Simulation summary

We ran r²SCAN+U on Mn2AlO6 (P-31m, no. 162) and found that its density of states at the Fermi energy is 0.67 per eV per atom.
When Ba6PdAs2N (P21/c, no. 14) is calculated with r²SCAN+rVV10, the density of states at the Fermi energy is 0.082 per eV per atom.
We ran DFT-r2SCAN on ScPt4Zn3 (I4/mmm, no. 139) and found that its density of states at the Fermi energy is 0.24 per eV per atom.
When Pd9CuGa2 (P4/mmm, no. 123) is calculated with DFT-r2SCAN, the density of states at the Fermi energy is 0.95 per eV per atom.